DFT results

## TiPtS₄ (P2/m, no. 10)
PBE+D3(BJ) results
cell volume per atom: 18.2 Å^3/atom